Computed values

* m-HfO<sub>2</sub> (110) slab in vacuum (P21/c, 8 cation layers), NH<sub>3</sub> coverage of 3 per 38 Å² on each side: r2SCAN on r2SCAN+rVV10 geometries (remark: not checked against measurements) surface energy γ (mean of both faces, relative to the crystal and free NH3 at 0 K) 0.32 J m⁻², ΔE vs. bulk m-phase (P21/c) and free NH<sub>3</sub> at 0 K 93.7 meV per cation, ΔE<sub>ads</sub> per NH<sub>3</sub> vs. the bare slab (exothermic if negative) -1.060 eV
* a free-standing (001) film of 7 cation layers cut from tetragonal (P42/nmc) ZrO2, indexed on a 3.6 × 3.6 × 5.2 Å cell, bare: HSE06 on r2SCAN+rVV10 geometries (remark: not checked against measurements) surface energy γ (mean of both faces) 1.27 J m⁻², E<sub>rel</sub> (reference: bulk monoclinic P21/c) 388.3 meV per cation, relative energy of the parent bulk polymorph, referenced to bulk monoclinic P21/c 95.3 meV per cation, absolute value of the vacuum-level discontinuity across the film 0.01 eV
* m-Hf<sub>0.5</sub>Zr<sub>0.5</sub>O<sub>2</sub> (010) slab in vacuum (P21/c, 6 cation layers), interleaved Hf and Zr planes, top and bottom surfaces each with 2 HCl adsorbed per 27 Å² cell: HSE06 on r2SCAN+rVV10 geometries (remark: not checked against measurements) surface energy γ (mean of both faces, relative to the crystal and free HCl at 0 K) -0.04 J m⁻², ΔE vs. bulk m-phase (P21/c) and free HCl at 0 K -9.8 meV per cation, ΔE<sub>ads</sub> per HCl vs. the bare slab (exothermic if negative) -1.152 eV